Calculated properties

H-transfer step from adsorbed CH2N to the Ru(10-15) surface, CH2N* → HCN* + H*
functional: rev-vdW-DF2
C-H bond length in the transition state (breaking bond): 1.59 Å
modulus of the imaginary harmonic frequency of the transition structure on a rigid slab: 828 1/cm
transition-state net Bader charge of the adsorbate: -0.91 e
ΔE_ZPE‡ for the forward reaction: -0.10 eV